r²SCAN run on AgIrF₆ (silver iridium fluoride) (R-3, no. 148), (11-20) slab, outermost layer F, subsurface F, from the bulk band edges finished: ionization potential = 7.45 eV
r2SCAN with HSE06 band edges run on Na2PtSe2 (Cmc21), Mg on Na's site, site 4a at 0 0.06 0 finished: transition level above valence band (+1/-1) = 1.57 eV, transition level below conduction band (+1/-1) = 0.25 eV
HSE06 run on MgNiO₃ (magnesium nickel oxide) (Pnma, no. 62), (010) slab, outermost layer MgO, subsurface O, from the bulk band edges finished: ionization potential = 6.34 eV
HSE06 run on chalcopyrite In₀.₅Ga₀.₅P (I-42d, no. 122), C substitutional on P (CP) finished: transition level above valence band (0/-1) = 0.04 eV, transition level below conduction band (0/-1) = 1.93 eV
r2SCAN+rVV10 run on haidingerite (CaHAsO₄·H₂O) finished: formation energy = -1.76 eV per atom [experiment: formation enthalpy -410 kcal/mol for CaHAsO4(H2O), or -1.78 eV/atom (298 K)]
r²SCAN run on NiSi₂ (nickel silicide) (Cmce, no. 64), (201) slab, outermost layer Si, subsurface Ni₂Si₂ finished: outer atoms move out from slab middle (Si) = -0.14 Å
r2SCAN+rVV10 with HSE06 band edges run on ordered CuIn₀.₅Ga₀.₅TeSe (C2, no. 5), Co substitutional on Cu (CoCu), site 2b at 0 0.27 0.5, in the growth that favours it most (remark: further charges may be stable) finished: formation energy with Fermi level in mid gap = 0.37 eV
r²SCAN run on Li2CdSnS4 (Pmn21), self-trapped hole finished: trapping energy = 0.11 eV, level above valence band = 0.77 eV, distortion energy = 0.66 eV
HSE06 run on ordered SrZr₀.₅Ti₀.₅O₃(100) (I4/m, no. 87), outermost layer O, subsurface O and Sr₂ZrTiO₂, from the bulk band edges finished: ionization potential = 7.03 eV
HSE06 run on stibnite Sb2S3 (Pnma), interstitial Sb finished: transition level above valence band (+3/+1) = 0.95 eV, transition level below conduction band (+3/+1) = 0.88 eV, transition level above valence band (+1/-1) = 1.43 eV, transition level below conduction band (+1/-1) = 0.41 eV
r²SCAN run on Pd₃Si₀.₅P₀.₅ (Pnma, no. 62), random substitutional alloy finished: formation energy = -0.56 eV per atom
r²SCAN run on Ni3Ge2 (Pmma), (101) surface, ending in half a plane of Ge over 2 Ni finished: work function = 4.48 eV
RPA+ on r2SCAN's orbitals run on rhombohedral LiO₃Ta, migration of the N_O–V_O pair, charge state +1 (remark: this method missed its lab check) finished: migration barrier (within the (0 0 1) plane) = 1.81 eV
HSE06 run on B₁₀CaH₄Li₄O₂₀ (Pnc2, no. 30), vacancy on the O sublattice (VO), site 4c at 0.39 0.09 0.06 (remark: further charges may be stable) finished: transition level above valence band (+2/0) = 3.18 eV, transition level below conduction band (+2/0) = 3.68 eV
HSE06 run on ordered ZnSe₀.₈₇₅S₀.₁₂₅ (F-43m, no. 216), Se on the Zn site (SeZn), site 16e at 0.62 0.62 0.62 (remark: further charges may be stable) finished: transition level above valence band (+2/+1) = 0.13 eV, transition level below conduction band (+2/+1) = 2.33 eV, transition level above valence band (+1/0) = 0.41 eV, transition level below conduction band (+1/0) = 2.05 eV, transition level above valence band (0/-2) = 1.86 eV, transition level below conduction band (0/-2) = 0.60 eV
r²SCAN run on monoclinic HfO2 (P21/c), Ti on Hf's site next to a vacancy of O finished: transition level above valence band (+2/+1) = 2.55 eV, transition level above valence band (+1/0) = 3.39 eV, transition level above valence band (0/-1) = 3.74 eV, transition level above valence band (-1/-2) = 4.38 eV
HSE06 run on monoclinic LaO₄Ta(012), outermost layer O, subsurface 2 O, from the bulk band edges finished: ionization potential = 7.67 eV
HSE06 run on ordered Sn₀.₈₇₅Ge₀.₁₂₅O₂ (Immm, no. 71), Al substitutional on Ge (AlGe) (remark: further charges may be stable) finished: transition level above valence band (0/-1) = 0.64 eV, transition level below conduction band (0/-1) = 2.20 eV
r2SCAN with HSE06 band edges run on InO₃Si (P-31m, no. 162), vacancy on the O sublattice (VO) finished: zero phonon line (hole capture at charge +1) = 2.32 eV, relaxation energy (hole capture at charge +1) = 1.30 eV, mean phonon energy (hole capture at charge +1) = 44 meV, classical barrier to nonradiative capture (hole capture at charge +1) = 0.20 eV, emission peak if radiative (hole capture at charge +1) = 1.02 eV, emission width at 300 K (hole capture at charge +1) = 0.68 eV
r2SCAN with HSE06 band edges run on ordered HgGeAs₀.₅P₁.₅ (C2, no. 5), C substitutional on As (CAs) finished: transition level above valence band (0/-1) = 0.01 eV, transition level below conduction band (0/-1) = 0.48 eV
r2SCAN with HSE06 band edges run on Zn2GaO2N (Cmc21), N vacancy (remark: further charges may be stable) finished: zero phonon line (electron capture at charge +3) = 1.85 eV, relaxation energy (electron capture at charge +3) = 0.94 eV, mean phonon energy (electron capture at charge +3) = 28 meV, lower bound on the Huang Rhys factor (electron capture at charge +3) = 33.0, classical barrier to nonradiative capture (electron capture at charge +3) = 0.22 eV, emission peak if radiative (electron capture at charge +3) = 0.91 eV
r2SCAN+rVV10 with HSE06 band edges run on Y₂Se₃ (yttrium selenide) (Fddd, no. 70), Se self-interstitial (Seᵢ), in the growth that favours it most (remark: further charges may be stable) finished: formation energy with Fermi level in mid gap = 1.10 eV
r2SCAN with HSE06 band edges run on thortveitite-type In₂O₇Si₂, In self-interstitial (Inᵢ) (remark: further charges may be stable) finished: zero phonon line (hole capture at charge +1) = 2.91 eV, relaxation energy (hole capture at charge +1) = 1.14 eV, mean phonon energy (hole capture at charge +1) = 56 meV, lower bound on the Huang Rhys factor (hole capture at charge +1) = 20.5, classical barrier to nonradiative capture (hole capture at charge +1) = 0.68 eV, emission peak if radiative (hole capture at charge +1) = 1.77 eV
r²SCAN run on Ca₃Al₂As₄ (calcium aluminum arsenide) (C2/c, no. 15), (110) slab, outermost layer As, subsurface Al finished: tensile surface stress averaged over directions = 0.8 N/m
r2SCAN+U run on weberite-type Ag₂F₇FeZn(010), outermost layer half a layer of F, subsurface half a layer of AgZn, half a layer of F and 2 F finished: moment within spheres of topmost atoms (Fe) = 4.04 μB
r2SCAN+rVV10 with HSE06 band edges run on SnS₂ (tin sulfide) (R-3m, no. 166), F substitutional on S (FS), site 6c at 0 0 0.14, in the growth that favours it most (remark: further charges may be stable) finished: formation energy with Fermi level at valence band top (charge +1) = -0.95 eV, formation energy with Fermi level at valence band top (charge -1) = 3.20 eV
r2SCAN+rVV10 run on AuIn₅Te₈ (gold indium telluride) (C2, no. 5), (100) slab, outermost layer InTe₂, subsurface Te finished: tensile surface stress averaged over directions = 0.4 N/m
r²SCAN run on U3Si2C2 (I4/mmm), (101) surface, ending in Si over C finished: work function = 3.38 eV
r²SCAN run on MnGaAl intermetallic (P4₂/mmc, no. 131), (101) slab, outermost layer half a layer of Ga, subsurface Mn finished: work function = 4.42 eV
r²SCAN run on La₂Ru₂Ga₃ intermetallic (P-1, no. 2), (010) slab, outermost layer La, subsurface Ga finished: surface energy = 1.09 J/m²
r²SCAN run on Ge₂LiN₃(010) (Cmc2₁, no. 36), outermost layer LiGe₂N₂, subsurface N, from the bulk band edges finished: ionization potential = 6.23 eV
r²SCAN run on Al (Fm-3m), neutral Al vacancy, Al-rich finished: formation energy = 0.74 eV [experiment: Al (Fm-3m): vacancy formation energy 0.67 eV (monovacancy)]